DFT results

The Mg-Nb pair (Mg_Hf–Nb_Hf) in monoclinic hafnium oxide (charge -2, spin 1/2, about C1 symmetry, nucleus: Nb with 7 O at 1.92 to 2.31 Å, part of the defect and with the most spin) was studied in HSE06 (remark: transition-metal guests' couplings missed their lab check; much of the isotropic part may be the PAW potential's error; the PAW potential put a test molecule's isotropic part far off; the orbital term is left out, and may be large), where its ⁹³Nb isotropic hyperfine coupling constant equals -251 MHz.